First-principles data

## Ru(Me-amd)2(CO)2 adsorbed on Ru(10-15) precovered with 5.9 Al per nm², 1.69 nm² cell, Me-amd: N,N'-dimethylacetamidinate
rev-vdW-DF2 results
longest intra-adsorbate Ru-N bond length: 2.46 angstrom
longest intra-adsorbate C-N bond length: 1.48 angstrom
longest intra-adsorbate Ru-C bond length: 2.29 angstrom
C-C bond length of the adsorbed species: 1.50 angstrom
longest intra-adsorbate C-O bond length: 1.27 angstrom

## As vacancy–H complex in the interface region of Al2O3 on the In-terminated (001) surface of InAs, 2.0 Å below interface 1 on the InAs side, top Al2O3/cation-terminated InAs(001) interface
HSE06 results
remark: one site in one model; the passivant doesn't stay bonded at the defect; its depth differs with its charge
net spin polarization N↑ − N↓ in charge state -2: 0.00 μB
shortest bond length of the H atom, to O, charge state -2: 0.961 angstrom
IAO partial charge on H (charge state -2): 0.38 e